Calculated properties

Task: estimate the r2SCAN+U result for CaMg14VO16 (space group P4/mmm).
Answer: ⟨q_Bader⟩(Ca) 1.47 e, ⟨q_Bader⟩(Mg) 1.74 e, ⟨q_Bader⟩(V) 1.45 e and ⟨q_Bader⟩(O) -1.71 e